- α-cristobalite SiO2(101) surface with 4.9 single silanol groups/nm², reaction O-SiHMe2* + NH3 → O-SiMe2(NH2)* + H2 (co-reactant's ligand exchange; following O-H* + SiH2Me2 → O-SiHMe2* + H2; the grafted Si is bonded to one O of the surface), 1.63 nm² cell: transition-state theory on rev-vdW-DF2//r2SCAN+rVV10 (remark: r2SCAN+rVV10 missed its lab check on barriers) base-10 logarithm of the forward reaction rate constant (s⁻¹) from the adsorbed complex at 300 °C -0.8, base-10 logarithm of the forward reaction rate constant (s⁻¹) from the adsorbed complex at 400 °C 0.9
- m-HfO2, Li-Sr pair (Li_i–Sr_Hf), charge 0, spin 1/2, about C1 symmetry, nucleus: Hf with 7 O at 2.02 to 2.70 Å and 1 Li at 2.57 Å, 2.7 Å from the atom with the most spin: PBEsol on HSE06 geometries (remark: this charge is never the stable one; the isotropic part lacks core polarization) isotropic hyperfine coupling constant of ¹⁷⁷Hf -11.1 MHz, axial part (A∥ − A_iso)/2 of the ¹⁷⁷Hf hyperfine tensor -0.20 MHz